Calculated properties

Compound & Symmetry & Case & Theory & Remark & Result \\
\hline
EuPb$_{2}$I$_{6}$ & P$\bar{3}$1m & - & r2SCAN+rVV10 & - & heat of formation -1.10 eV/atom \\
ZnBa$_{4}$O(010) slab & Cmcm & - & DFT (r2SCAN) & - & surface energy γ 0.35 J/m^2 \\
InZnCl$_{3}$ & P1 & - & the Bethe-Salpeter equation for an X-ray absorption spectrum (on r2SCAN's bands) & at one of Cl's 6 sites & BSE-calculated cross-section σ at the first peak of the chlorine K-edge NEXAFS spectrum 0.23 Mb \\
Ta3O7F & Cmm2 & gap: HSE06, wavelength: 450, thickness: 500 & r2SCAN with independent particles and HSE06's gap, at 450 nm & - & n at 450 nm (for ħω < direct E$_{g}$) 2.243; birefringence at 450 nm (if below the direct band gap) 0.405 \\
MnTlCsCl$_{4}$ & P4/nmm & - & r2SCAN+U & - & heat of formation -1.72 eV/atom \\
YTa2Ga4 & I4/mmm & compare: mixture & BEEF-vdW & - & E$_{f}$ (BEEF-vdW) -0.363 eV/atom; Bayesian error estimate for the energy of formation (BEEF-vdW) 0.110 eV/atom; spread in the energy relative to the mixture of competing phases 15 meV atom⁻¹; share of ensemble functionals that energetically favor it over the mixture of competing phases 6 % \\
MgLi$_{2}$H$_{4}$ & Pbam & - & r2SCAN+rVV10 & - & average volume per atom 9.3 Å^3/atom \\
gamma-ZrH(101) slab & P4$_{2}$/mmc & - & DFT (r2SCAN) & - & WF 3.91 eV \\